DFT results

When an O atom (bonded to 1 In and 3 Zn; 3.84 Å from the defect) at interstitial H (charge -1; as a hydroxyl; nearest metals Zn at 2.2 Å, Zn at 2.4 Å, Zn at 2.4 Å, Zn at 2.4 Å and Zn at 2.4 Å) in amorphous In-Zn oxide (In:Zn = 1:3) is calculated with DFT-r2SCAN (remark: not checked against measurements; a learned potential made the glass; it may ionize in a larger cell; metals trap two of the electrons, and in HSE06 such forms are almost never as stable as charge +1; without the cell's charged background, about 0.2 eV higher per unit of positive charge; with the core hole its sign may differ), the ΔEB(O 1s, initial state) with respect to the pristine-film O average is 0.43 eV and the initial-state chemical shift of the O 1s XPS binding energy from the same atom's defect-free value is 0.01 eV.
We ran scalar-relativistic PBE0 on a free pair of neutral helium and magnesium atoms (lowest state found, referenced to the free atoms) (remark: not checked against measurements) and found that its pair potential V(r) at r = 0.25 Å is 395.2 eV, its pair potential V(r) at r = 0.3 Å is 272.8 eV, its pair potential V(r) at r = 0.35 Å is 199.8 eV, its pair potential V(r) at r = 0.4 Å is 153.6 eV, its pair potential V(r) at r = 0.45 Å is 122.1 eV and its pair potential V(r) at r = 0.5 Å is 98.21 eV.